Calculated properties

Compound & Space group & Case & Theory & Remark & Result \\
\hline
rhombohedral RbK4CuAs2 & R-3m & at the lattice parameters of RbK4CuSb2 & PET-MAD-S 1.6 (machine-learned potential) & - & bulk modulus B 10 GPa \\
Ti$_{2}$Cu$_{2}$Co$_{2}$ZnAl & P$\bar{4}$m2 & - & MS0 & doubtful: it includes the strain energy of another functional's geometry & ΔH$_{f}$ -0.34 eV per atom \\
NiC2N2SeS & Cm & spins up-up-down & DFT (LDA) & doubtful & relative energy E$_{rel}$ (ferromagnetic start = 0) 15.55 meV per Ni atom \\
La$_{2}$Mg$_{5}$Zn$_{3}$ & C2 & - & MACE-MPA-0 (machine-learned potential) & - & lowest optical-branch frequency at the BZ center (negative for an imaginary mode) -48.61 cm⁻¹ \\
CuBS$_{2}$ & I$\bar{4}$2d & ε$_{biax}$ = +1.6% in the (100) plane & DFT (r2SCAN) & - & strain energy per atom 4.036 meV/atom; mean biaxial stress (tension positive) 2.913 GPa \\
RuCo4Ni & P3m1 & - & DFT (r2SCAN) & - & density of states within about 0.2 eV of the Fermi energy 0.896 states/eV per atom; spin polarization near the Fermi level -37.62 %; max. atomic spin moment m$_{s}$ 1.939 Bohr magnetons \\
BeCdHgSe$_{3}$ & Cm & - & DFT (r2SCAN) & - & transverse elastic wave velocity in the polycrystal 1.868 km s⁻¹; Debye temperature from elastic constants 214.5 K \\
Eu$_{2}$CuAu$_{3}$Pb$_{4}$ & C222 & - & DFT (r2SCAN) & doubtful: it includes the strain energy of another functional's geometry & ΔH$_{f}$ -0.31 eV per atom \\